Simulation summary

r²SCAN+rVV10 run on adsorbate-free W (110) facet, surface W atom (bonded to H and 10 W; level with the adsorbate-free surface's top heavy atom) beside reacted SiH3(NiPr2) (split into C6H16NSi (on W) and H (on W)), coverage 0.88 per nm² (remark: other products may be lower) finished: r(W-H) = 1.88 angstrom, shortest W-W bond distance = 2.68 angstrom, longest W–W bond length = 3.20 angstrom